Simulation summary

PBEsol run on Si-site S in the (112)[1-10] symmetric tilt GB of MoSi2 (C11b), 1.22 solute atoms/nm² (remark: not checked against measurements) finished: segregation energy from the same sort of site in bulk MoSi2 (negative if bound) (most stable site) = -0.95 eV